First-principles data

Compound & Symmetry & Case & Functional & Electric quadrupole interaction constant eQV_zz/h of O-17 [MHz] & N↑ − N↓ in the atom's Voronoi cell [electrons] \\
\hline
α-Al2O3 & R-3c & C on O's site next to Ge on Al's site, charge +1, spin 1, about C1 symmetry, nucleus: O with 4 Al at 1.86 to 2.00 Å, 2.68 Å from the atom with the most spin & r2SCAN on HSE06 geometries & 2.09 & 0.046 \\
monoclinic HfO$_2$ & - & vanadium dopant on a Hf site, charge -2, spin 3/2, about C1 symmetry, nucleus: O with 3 Hf at 2.09 to 2.19 Å and 1 V at 2.20 Å, 2.2 Å from the atom with the most spin & r2SCAN on HSE06 geometries & -0.84 & 0.033 \\